formula, case, theory, remark, result
near-interface carbon interstitial in SiO₂/4H-SiC(11-20), "0.7 Å into the amorphous SiO2 from interface 2, bonded to 1 C + 1 O at charge +2, bonded to 1 C + 1 O + 1 Si at charge -2", hybrid DFT (HSE06), one site in one model; this method missed its lab check, +2/0 CTL referenced to the 4H-SiC VBM 1.03 eV; EC − E(+2/0) for 4H-SiC 2.10 eV; +2/0 CTL referenced to the VBM of amorphous SiO₂ 3.15 eV; depth of the (+2/0) defect level below the conduction band edge of amorphous SiO₂ 4.32 eV; 0/-1 CTL referenced to the 4H-SiC VBM 3.11 eV; EC − E(0/-1) for 4H-SiC 0.03 eV
near-interface carbon interstitial in Al₂O₃/4H-SiC(0001), "1.0 Å into the amorphous Al2O3 from interface 1, the Si face, (0001), of 4H-SiC against Al2O3, bonded to 1 O + 1 Si at charge +2, bonded to 1 Al + 1 H + 1 O + 1 Si at charge -2", TASK, one site in one model; includes a wider rearrangement of the stack; the defect moves or rebonds away from this site; the same calculation in HSE06 missed its lab check, 0/-1 CTL referenced to the 4H-SiC VBM 2.07 eV